With DFT (r2SCAN), we obtain for Cd<sub>3</sub>Hg<sub>2</sub>Se<sub>3</sub>TeS in Cm a ΔE<sub>f</sub> of -0.50 eV/atom.
With PET-OMat-S (machine-learned potential), we obtain for ThMn12-type LaFe<sub>12</sub> a ΔE<sub>f</sub> of 0.06 eV/atom.
With DFT (r2SCAN), we obtain for LuCoC<sub>2</sub> in P4/nmm a ΔE<sub>f</sub> of -0.38 eV/atom.
With r2SCAN+rVV10, we obtain for Sc<sub>2</sub>Se<sub>3</sub> in Pnma a ΔE<sub>f</sub> of -1.87 eV/atom.
Calculations on V<sub>4</sub>CrFe<sub>3</sub> in P4/mmm with DFT (PBEsol) yield a ΔE<sub>f</sub> of -0.18 eV/atom.
With SCAN+rVV10, we obtain for SrMgYTaO<sub>6</sub> in F-43m a ΔE<sub>f</sub> of -3.32 eV/atom.
With DFT (r2SCAN), we obtain for VWSiC<sub>3</sub> in P3m1 a ΔE<sub>f</sub> of 0.12 eV/atom.
Calculations on HfZrTiSnS8 in P2/m with SCAN (remark: doubtful: it includes the strain energy of another functional's geometry) yield a ΔE<sub>f</sub> of -1.35 eV/atom.
With RPA@r2SCAN, we obtain for Hf<sub>3</sub>Ta<sub>2</sub>TiN<sub>6</sub> in P3m1 (remark: doubtful: it includes the strain energy of another functional's geometry) a ΔE<sub>f</sub> of -1.51 eV/atom.
Calculations on Ag12AuIn3 in P4/mmm with DFT (LDA) (remark: doubtful: it includes the strain energy of another functional's geometry) yield a ΔE<sub>f</sub> of -0.03 eV/atom.
Calculations on ScTiNi<sub>2</sub> in P4/mmm with DFT (PBEsol) yield a ΔE<sub>f</sub> of -0.44 eV/atom.
Calculations on Hf<sub>3</sub>Ru<sub>4</sub>Ge<sub>4</sub> in Immm with rSCAN (remark: doubtful: it includes the strain energy of another functional's geometry) yield a ΔE<sub>f</sub> of -0.59 eV/atom.